{"formula": "NaTl2ScF6", "sg": "Fm-3m", "xc": "r²SCAN", "net moment [μB per atom]": 0.00}
{"formula": "PbHfN₂", "sg": "R3̄m, no. 166", "xc": "r2SCAN+rVV10", "net moment [μB per atom]": 0.00}